Calculated properties

Task: estimate the an optimally tuned hybrid (PBE-based, with a spin-orbit correction) result for argutite (germanium oxide).
Answer: calculated energy difference ΔEg between the smallest direct and fundamental band gaps using the optimally tuned (OT) hybrid 0.00 eV

Task: estimate the DFT-r2SCAN result for monoclinic ZnCo2Se4 (C2/m).
Answer: formation energy -0.33 eV per atom

Task: estimate the r2SCAN+rVV10 result for trigonal CdRuBr6 (P312).
Answer: magnetization M 0.00 Bohr magnetons per atom

Task: estimate the DFT-r2SCAN result for trigonal Co5Mo7N12 (P-31m) (remark: the magnetic order is undecided).
Answer: magnetization M 0.13 Bohr magnetons per atom

Q: What does DFT-r2SCAN give for LiPdH (P4/mmm)?
A: The formation energy is -0.42 eV per atom.

Q: What does DFT-HSE06 give for cubic LiMg2Si (Fm-3m)?
A: The atomic volume is 17.9 Å³/atom.

Task: estimate the DFT-r2SCAN result for tetragonal Zr4CoNi (I422).
Answer: shear modulus μ 23.9 GPa and E 67 GPa

Q: What does DFT-PBE give for A-site-ordered perovskite Cu3CdMn4O12?
A: The D_calc is 6.24 g/cm³, the formation energy ΔEcp relative to the most competing phases is 55 meV/atom and the cohesive energy is 4.47 eV per atom.